| formula | symmetry | case | functional | remark | result |
|---|---|---|---|---|---|
| ZrNiSi | Imm2 | (100) surface plane, 9.8 Å thick | PET-OMat-S (machine-learned potential) | - | surface energy 2.19 J/m² |
| Pd10ZnCuBi2 | I4/mmm | - | DFT-PBEsol | - | energy of formation -0.19 eV per atom |
| TlSnCl3 | R-3 | - | rVV10 | - | lattice constant a 8.051 Å; lattice constant c 16.91 Å |
| KFeAgF6 | C2 | (100) surface, 5.9 Å film | DFT-PBEsol | - | surface energy 0.29 J/m² |
| Ba3Ta2TiO9 | P-3m1 | - | DFT-r2SCAN | - | energy of formation -3.28 eV per atom |
| Fe2NiGa | P4/mmm | neutral antisite gallium on the iron sublattice, 32-atom supercell, elemental reference states | DFT-r2SCAN | doubtful: it includes the strain energy of another functional's geometry | defect formation energy 0.32 eV |
| TiCu2 | P6/mmm | (10-10) surface plane, 3.6 Å thick | DFT-HSE06 | - | theoretical band gap 0.00 eV |
| InAl2P2Sb | I-4m2 | (100) surface plane, 6.2 Å thick | DFT-HSE06 | - | mean distance to the nearest neighbour 2.450 Å; distance between the film's outermost nuclei 4.852 Å; shortest distance between two atoms 2.350 Å |
| ZrMnZn4 | F-43m | - | PET-OMat-S (machine-learned potential) | - | volume 15.3 Å³ per atom |
| LiNbO3-type MgTiO3 | R3c | Mn substituting for Ti, 1 in 8 | r2SCAN-L | - | net spin moment of the cell 3 μB; largest spin moment on one atom 2.656 μB |
| Hg2NBr | P63/mmc | Se substituting for Br (6-fold site), 1 in 8 | DFT-PBEsol | doubtful | theoretical widest gap near the Fermi level 0.241 eV |
| SrMnNiAs2 | I-4m2 | (100) surface plane, 8.0 Å thick | DFT-PBEsol | - | work function 3.89 eV |
| MnCo2Al | Fm-3m | - | PBEsol+DMFT | - | largest lasting moment of a d shell in the paramagnet 3.237 μB; largest instantaneous moment of a d shell 3.460 μB |
| NbMoSSe3 | Pmm2 | neutral antisite molybdenum on the niobium sublattice (next to 6 Se), 24-atom supercell, elemental reference states | DFT (LDA) | doubtful: it includes the strain energy of another functional's geometry | defect formation energy 0.53 eV |
| TiMn2Al | Fm-3m | tin at the aluminum position, 1 in every 8 substituted | PBEsol+DMFT | - | largest lasting moment of a d shell in the paramagnet 1.430 μB; largest instantaneous moment of a d shell 2.358 μB |
| Ti2ZrMoC4 | R3m | neutral carbon vacancy (next to 3 Mo and 3 Ti), supercell of 32 atoms | v2-sregTM | doubtful: the average over energy may be far from the value at the Fermi level itself, and can even change the other way | density of states within about 0.4 eV of the Fermi level 0.286 states/eV per atom |
| PdAg4Zn5 | P4/mmm | (101) surface plane, 9.1 Å thick | mBEEF | - | work function 4.13 eV |
| BaCu2HfSe4 | I222 | (001) surface, 4.2 Å film | DFT-HSE06 | - | surface energy 0.18 J/m² |
| NbW3 | Fm-3m | (110) surface plane, 4.5 Å thick | DFT-PBEsol | - | density of states within about 0.2 eV of the Fermi level 1.029 states/eV per atom |
| Ti10Ga6N | P-31m | bismuth at the titanium position (site 2 of 3), 1 in every 20 substituted | r2SCAN+D3(BJ)-ATM | - | substitution energy 2.15 eV |
| Nb4VRu | P4/mmm | (110) surface plane, 11.2 Å thick | DFT-r2SCAN | - | mean distance to the nearest neighbour 2.668 Å; distance between the film's outermost nuclei 9.023 Å; shortest distance between two atoms 2.559 Å |
| TiCo6Al5 | Cmmm | neutral Al vacancy (site 3 of 3), 36-atom cell, from the pure elements | DFT-r2SCAN | - | defect formation energy 2.91 eV |
| K2MgSnTe4 | I-42m | - | SCAN | - | mean electron mass 0.40 electron masses |
| SbAs3N4O4 | P1 | - | MACE-MPA-0 (machine-learned potential) | - | shear modulus (Hill average) 15.97 GPa; Young's modulus (Hill average) 38.80 GPa; highest zone-centre vibration of the computed cell 914.5 cm⁻¹; energy of mixing from SbNO and AsNO in the Cc structure 7.513 meV/atom; Poisson's ratio (Hill average) 0.215; longitudinal speed of sound in a polycrystal 3.441 km/s |
| W2RuNi2Si4 | P3m1 | (11-20) surface plane, 7.8 Å thick | DFT-r2SCAN | - | density of states within about 0.2 eV of the Fermi level 0.428 states/eV per atom |
| GaF3 | Cmcm | neutral fluorine vacancy (site 2 of 4), supercell of 24 atoms | DFT-HSE06 | - | mean outward shift of the defect site's first shell of neighbours -0.034 Å; largest shift of a host atom 0.055 Å |
| Sc6Zr2Ag | - | thin (10-10)-oriented layer, slab thickness of about 15 Å, indexed in the ordered cell, Sc atoms nearest the surface replaced with Y | DFT-r2SCAN | - | work function 3.48 eV |
| VW4Ge2Si8 | Fmm2 | - | DFT-HSE06 | - | density of states within about 0.4 eV of the Fermi level 0.205 states/eV per atom |
| Ba2CoN2 | - | thin (001)-oriented layer, slab thickness of about 13 Å, indexed in the ordered cell, N atoms nearest the surface replaced with C | DFT-r2SCAN | - | ionization potential 2.23 eV |
| ordered Sn0.8Ge0.2Se2 | C2/m | two-dimensional crystal, 1 layer thick | HSE03 | - | theoretical band gap 1.03 eV |
| CoSb2O3Br2 | P-1 | two-dimensional crystal, number of layers: 2 | DFT-r2SCAN | not the ground state | hole mass (harmonic mean over directions) 1.448 m_e; largest spin moment on one atom 2.546 μB |
| LiFeO3 | R-3 | manganese at the iron position, 1 in every 8 substituted | PBEsol+DMFT | - | largest lasting moment of a d shell in the paramagnet 2.772 μB; largest instantaneous moment of a d shell 3.057 μB |